1. Cd₄SbAsBr₂ [I4̄]: GGA-PBEsol formation enthalpy -0.33 eV atom⁻¹
2. LiGaSi [P6₃/mmc]: HSE formation enthalpy -0.09 eV atom⁻¹
3. LaCu [R3̄m]: rSCAN formation enthalpy -0.12 eV atom⁻¹
4. BaSrGa2 [P4/mmm]: DFT-LDA formation enthalpy -0.44 eV atom⁻¹
5. CdSn₂I₃Br₃ [Cm]: r2SCAN+rVV10 formation enthalpy -0.95 eV atom⁻¹
6. Ba3ZrSnPbO9 [P3m1]: DFT-LDA (remark: doubtful: it includes the strain energy of another functional's geometry) formation enthalpy -2.84 eV atom⁻¹
7. TiAgZnGa [P4mm]: HSE formation enthalpy -0.21 eV atom⁻¹
8. Ta2W3N5 [P-6m2]: r²SCAN formation enthalpy -0.61 eV atom⁻¹
9. TiZn₂Sn [P4/mmm]: DFT-LDA formation enthalpy -0.26 eV atom⁻¹
10. CaZrP [P4/nmm]: r²SCAN formation enthalpy -1.08 eV atom⁻¹
11. Hf2N2Se [Immm]: MACE-MPA-0+D3(BJ) (machine-learned potential) formation enthalpy -1.72 eV atom⁻¹
12. LiNbRhTl [F-43m]: HSE formation enthalpy -0.30 eV atom⁻¹